First-principles data

At the HSE06 level, Sb substituting for Ge in SrCd2Ge2 (space group I4/mmm) (1 in 10) shows a density of electronic states g(E) within roughly 0.4 eV on either side of the Fermi level of 0.318 states/eV per atom.